Task: estimate the r²SCAN result for Pb5Al6 (space group R-3c).
Answer: density 6.683 g/cm³, mean distance to the nearest neighbour 2.777 Å, lattice constant a 12.65 Å, lattice constant c 12.89 Å and mean distance from the Pb site to its first shell of neighbours 2.875 Å